Compound & Space group & System & Theory & Remark & Result & expt. \\
\hline
SbVO$_4$ & I4$_1$md & neutral vanadium vacancy defect (Va$_{V}$), calculated in a cell of 24 atoms & sX-LDA & - & theoretical occupied-unoccupied gap 2.257 eV; total magnetic moment per cell 3 μ_B; maximum atom-resolved spin moment 1.285 μ_B & - \\
Sc$_3$CoIn$_2$ intermetallic & P4/mmm & - & DFT (PBEsol) & without LO-TO splitting & top zone-centre optical mode 268 cm⁻¹ & - \\
stannite Cu$_2$HgGeS$_4$(100) surface & - & 13.6 Å slab & DFT (r2SCAN) & - & average nearest-neighbour interatomic distance 2.310 angstrom; slab thickness between the outermost nuclei 13.61 angstrom; shortest interatomic distance 2.169 angstrom & - \\
iridium monoboride & - & (100) thin film, roughly 8 angstroms thick & DFT (LDA) & doubtful & electronic DOS in a window of about ±0.2 eV centered on the Fermi energy 0.502 states/eV per atom & - \\
SrMgPdAg intermetallic & R3m & (11$\bar{2}$0) surface plane, 9.2 Å slab & hybrid DFT (HSE06) & doubtful & electronic DOS in a window of about ±0.2 eV centered on the Fermi energy 0.412 states/eV per atom & - \\
Zn$_7$SeTe$_6$ & R3m & Te-site Sb (Sb$_{Te}$) (site 4 of 6), substituted fraction x = 1/18 & DFT (r2SCAN) & doubtful: the moment doesn't fit the electron count, so bands are partly filled on this k-mesh & total magnetic moment per cell 0.550 μ_B; maximum atom-resolved spin moment 0.081 μ_B & - \\
Tl2GeSe3 & P-1 & S substituting for Se (site 2 of 3), 1 in 18 & DD-RSH-CAM & - & theoretical largest spacing between adjacent energy levels near the Fermi level 1.871 eV; theoretical occupied-unoccupied gap 1.871 eV & undoped Tl2GeSe3 (triclinic, P-1): band gap = 1.7 eV \\
Ba$_2$ZnSeO$_6$ & Fm$\bar{3}$m & - & HSEsol & - & theoretical bandgap 1.5 eV & - \\